First-principles data

hcp Tl; r2SCAN; density of states N(E) averaged over approximately E_F ± 0.2 eV 0.412 states/eV per atom; average v_F 11.34 10⁵ m/s
Cu2PbSnS5 [P3m1], pressure: 0.5 GPa; rev-vdW-DF2; density of states N(E) averaged over approximately E_F ± 0.2 eV 0.691 states/eV per atom
FeCoPdNi [Pmmm]; TPSS; density of states N(E) averaged over approximately E_F ± 0.2 eV 0.530 states/eV per atom; average v_F 4.437 10⁵ m/s; spin polarisation near the Fermi level -43.71 %; largest atomic spin magnetic moment 2.894 μB
WVSe4 [P-6m2], in the WMoSe4 lattice; rev-vdW-DF2; density of states N(E) averaged over approximately E_F ± 0.2 eV 0.268 states/eV per atom; spin polarisation near the Fermi level -23.89 %; largest atomic spin magnetic moment 0.848 μB
FePtPdNi [Pmmm], biaxially strained by -3.6% in the (001) plane; PBE; density of states N(E) averaged over approximately E_F ± 0.2 eV 0.852 states/eV per atom; average v_F 3.025 10⁵ m/s; spin polarisation near the Fermi level -60.59 %; largest atomic spin magnetic moment 3.126 μB; direction-averaged in-plane stress σ_ip (positive for tension) -11.58 GPa
rocksalt InAs [Fm-3m]; MS2; density of states N(E) averaged over approximately E_F ± 0.2 eV 0.545 states/eV per atom; average v_F 8.341 10⁵ m/s
IrCo2Pt [C2/m], biaxially strained by +2% in the (001) plane; PBEsol; density of states N(E) averaged over approximately E_F ± 0.2 eV 1.261 states/eV per atom; average v_F 3.100 10⁵ m/s; spin polarisation near the Fermi level -33.09 %; largest atomic spin magnetic moment 1.807 μB; direction-averaged in-plane stress σ_ip (positive for tension) 8.161 GPa
YLuPBi [R3m]; r2SCAN; density of states N(E) averaged over approximately E_F ± 0.2 eV 0.208 states/eV per atom; average v_F 6.184 10⁵ m/s
Pt6ZnAl [P4/mmm]; WC; density of states N(E) averaged over approximately E_F ± 0.2 eV 0.743 states/eV per atom
NbVTi2Si4 [Pmmm]; PBEsol; density of states N(E) averaged over approximately E_F ± 0.2 eV 0.574 states/eV per atom
β′-NbRu; r2SCAN; density of states N(E) averaged over approximately E_F ± 0.2 eV 1.107 states/eV per atom; average v_F 4.701 10⁵ m/s
WRuN [P4/nmm]; r2SCAN+SOC; density of states N(E) averaged over approximately E_F ± 0.2 eV 0.675 states/eV per atom
Ti2NbTaSi4 [Pmmm]; PBE; density of states N(E) averaged over approximately E_F ± 0.2 eV 0.533 states/eV per atom
AuSb2 [Fm-3m]; PBE (remark: doubtful: the k-mesh, or the interpolation on it, may be too coarse); density of states N(E) averaged over approximately E_F ± 0.2 eV 0.326 states/eV per atom; average v_F 11.02 10⁵ m/s
FeCoNi2B4 [Pm]; PBE; density of states N(E) averaged over approximately E_F ± 0.2 eV 0.414 states/eV per atom
Sn2Pb3Si3 [R3m]; SCAN; density of states N(E) averaged over approximately E_F ± 0.2 eV 0.389 states/eV per atom
Ti2S3Se [P3m1]; LDA; density of states N(E) averaged over approximately E_F ± 0.2 eV 0.257 states/eV per atom; Voigt–Reuss–Hill shear modulus 35.74 GPa; modulus of elasticity (Hill average) 86.55 GPa; single-crystal elastic constant C11 153.6 GPa; single-crystal elastic constant C12 32.99 GPa; single-crystal elastic constant C13 16.67 GPa
Hf4ZrN5 [R-3m]; r2SCAN; density of states N(E) averaged over approximately E_F ± 0.2 eV 0.295 states/eV per atom
SiGe5C2 [P3m1]; GFN1-xTB (tight binding); density of states N(E) averaged over approximately E_F ± 0.2 eV 0.544 states/eV per atom
Ru [Fm-3m]; PBEsol; density of states N(E) averaged over approximately E_F ± 0.2 eV 1.052 states/eV per atom; average v_F 6.941 10⁵ m/s; Voigt–Reuss–Hill shear modulus 207.7 GPa; modulus of elasticity (Hill average) 518.3 GPa; single-crystal elastic constant C11 524.0 GPa; single-crystal elastic constant C12 252.1 GPa [expt.: Ru (P63/mmc): shear modulus = 172.7 GPa; Ru (hcp, P63/mmc): Young's modulus = 432 GPa]
NbBGe2 [R3m], in the VBGe2 lattice; PBEsol; density of states N(E) averaged over approximately E_F ± 0.2 eV 0.314 states/eV per atom; average v_F 6.728 10⁵ m/s
Fe2S2Se, sheet; PBE (remark: not the ground state); density of states N(E) averaged over approximately E_F ± 0.2 eV 1.083 states/eV per atom; spin polarisation near the Fermi level -4.27 %; largest atomic spin magnetic moment 0.832 μB
SrIn2 [P63/mmc]; PBE; density of states N(E) averaged over approximately E_F ± 0.2 eV 0.173 states/eV per atom
Si5C3Ge2 [Imm2], +2% axial strain in the [001] direction; PBE; density of states N(E) averaged over approximately E_F ± 0.2 eV 0.149 states/eV per atom; energy relative to the unstrained structure 2.240 meV per atom; longitudinal stress in uniaxial tension (+) or compression (−) 2.643 GPa
NaBi [P4/mmm]; AM05; density of states N(E) averaged over approximately E_F ± 0.2 eV 0.405 states/eV per atom; average v_F 9.605 10⁵ m/s
WS2 [R-3m]; r2SCAN+rVV10; density of states N(E) averaged over approximately E_F ± 0.2 eV 0.332 states/eV per atom; average v_F 4.766 10⁵ m/s
hcp Fe [P63/mmc]; r2SCAN; density of states N(E) averaged over approximately E_F ± 0.2 eV 1.130 states/eV per atom; average v_F 3.821 10⁵ m/s
Mo [Im-3m], +1.5% biaxial strain in the (001) plane; LAK; density of states N(E) averaged over approximately E_F ± 0.2 eV 0.538 states/eV per atom; average v_F 8.312 10⁵ m/s
CaMnFeP2 [I-4m2], biaxially strained by +1% in the (001) plane; PBE; density of states N(E) averaged over approximately E_F ± 0.2 eV 0.838 states/eV per atom; energy relative to the unstrained structure 2.361 meV per atom; direction-averaged in-plane stress σ_ip (positive for tension) 2.645 GPa
CoNi2Cu [P2/m], -2.4% [010] uniaxial strain, lateral dimensions fixed; PBE; density of states N(E) averaged over approximately E_F ± 0.2 eV 1.245 states/eV per atom; average v_F 2.491 10⁵ m/s; spin polarisation near the Fermi level -70.51 %; largest atomic spin magnetic moment 1.646 μB
NbMoCN [C2], biaxially strained by -1% in the (001) plane; LDA; density of states N(E) averaged over approximately E_F ± 0.2 eV 0.172 states/eV per atom
YGaTe2H2 [Pmm2]; PBE; density of states N(E) averaged over approximately E_F ± 0.2 eV 0.196 states/eV per atom